Simulation summary

According to ωB97M-V/SMD//B3LYP-D4, the aqueous cleavage of the Ti-O bond of Ti(OH)3-OTi(OH)3 (a cluster model of TiO2) by acid hydrolysis with H3O⁺ (6 further explicit waters, etchant at 1 mol/L, hydrolysis) (remark: this method missed its lab check; the change with temperature is unreliable; the metal has fewer neighbors than in many solids, so may react far more easily than its film; the metal may hold too few waters; ωB97M-V's barriers on metals are below measured ones; forms with a further bridge, which can be much lower, were left out) has a largest free energy barrier at 80 °C measured from the reactants or any preceding minimum of 52.4 kJ mol⁻¹, a lg(k/s⁻¹) per bond from Eyring theory at 80 °C and c(etchant) = 1 mol/L of 5.1, a largest free energy barrier at 160 °C measured from the reactants or any preceding minimum of 53.0 kJ mol⁻¹ and a lg(k/s⁻¹) per bond from Eyring theory at 160 °C and c(etchant) = 1 mol/L of 6.6.

At the HSE06 level, the germanium–germanium complex (GeSi–GeSi) in beta-trisilicon tetranitride (charge -1, spin 1/2, about C1 symmetry, nucleus: N with 2 Si at 1.66 to 1.69 Å and 1 Ge at 1.93 Å, 1.93 Å from the atom with the most spin) (remark: this charge is never the stable one) shows a smallest-magnitude principal value of the ¹⁴N hyperfine tensor of 82.3 MHz, a ¹⁴N A-tensor eigenvalue of intermediate magnitude of 82.5 MHz, a largest-magnitude principal component of the nitrogen-14 hyperfine interaction of 104 MHz and a core spin-polarisation contribution to the ¹⁴N Fermi contact term of -5.82 MHz.

At the HSE06 (relaxed in HSE06) level, Cl-doped amorphous Ga-Zn-O (one Cl_O, Ga:Zn = 1:1) (at an O site originally bonded to Ga at 1.86 Å, Ga at 1.87 Å, Zn at 1.93 Å) (remark: a learned potential made the glass; not checked against measurements; one site in one model) shows a reaction energy Er for occupying the vacant O site from ½Cl2 (charge state going from 0 to +1, electron chemical potential at the CBM, negative if downhill) of -1.27 eV and a reaction energy Er for occupying the vacant O site from ½Cl2 (charge state going from +2 to +1, electron chemical potential at the CBM, negative if downhill) of -2.60 eV.

According to r2SCAN, a Ga atom (bonded to 4 O at 1.83 to 1.89 Å) in amorphous phase of In-Ga-Zn-O with 1:4:1 cation stoichiometry (defect-free, quenched sample 7) (remark: such values missed their lab check; a learned potential made the glass) has a ⁷¹Ga C_Q of 7.4 MHz and a η (EFG) of 0.71.